Simulation summary

rhombohedral lanthanum gallate by r²SCAN → lattice constant a 5.531 Å, lattice constant c 13.35 Å, density 7.229 g/cm³, mean distance to the nearest neighbour 2.066 Å, mean distance from Ga to its 6 nearest neighbours 1.975 Å; vs measured: a = 5.579, c = 13.54 Å (high-temperature, LaAlO3 type, high-temperature phase, hexagonal axes); LaGaO3 (perovskite, Pnma): density = 7.208 g/cm³ (from unit-cell volume)
HfTi₄S₃Se₇ in P3m1, No. 156 by rVV10 (remark: without LO-TO splitting) → highest zone-center phonon frequency 323 cm-1
Cr₄SeS₇ in Cm, No. 8 by rVV10 (remark: doubtful: the gap is so narrow that the bands may be inverted) → hole mass (harmonic mean over directions) 1.780 m_e
Mg₂Cd₂Te₃S in Cm, No. 8 by GGA-PBEsol → bulk modulus 42 GPa
Ni₉CuAg₂ in C2/m, No. 12 by GGA-PBEsol (remark: doubtful: it relaxed to a cell whose proportions differ from the given one's by over 8%) → formation energy 0.15 eV/atom
Pb₃CdSnS₅ in R3m, No. 160 by DFT-LDA (remark: doubtful: it includes the strain energy of another functional's geometry) → formation energy -0.57 eV/atom
Cd₅OS₄ in I4̄m2, No. 119 by r2SCAN+D3(BJ) → formation energy -0.89 eV/atom
CdZn₂Te₃ in P3m1, No. 156 by RS-DDH → theoretical band gap 1.68 eV